Computed values

HCHO adsorbed on a Rh(111) slab already carrying 2.5 Me-amd per nm² (1.57 nm² cell, Me-amd: N,N'-dimethylacetamidinate) was studied in r²SCAN+rVV10//rev-vdW-DF2 (remark: the same calculation in rev-vdW-DF2 missed its lab check on clean surfaces; the slab's lower magnetic state isn't used; the clean surface's cell may differ in width), where its weakening of adsorption relative to the clean surface (positive if weaker) equals -0.08 eV.
Within optB88-vdW//rev-vdW-DF2, NH2 on Ru(10-15) in the presence of preadsorbed acac (1.8 ligands/nm²) (1.69 nm² cell, acac: acetylacetonate) (remark: the same calculation in rev-vdW-DF2 missed its lab check on clean surfaces; the clean surface's cell may differ in width) is found to have a weakening of adsorption relative to the clean surface (positive if weaker) of 0.01 eV.
CH3CH2OH on Mo(110) with 8.9 preadsorbed Cl atoms per nm² (cell cross-section 1.12 nm^2) was studied in r²SCAN+rVV10//rev-vdW-DF2 (remark: the same calculation in rev-vdW-DF2 missed its lab check on clean surfaces; it binds differently on the clean surface), where its weakening of adsorption relative to the clean surface (positive if weaker) equals 0.76 eV.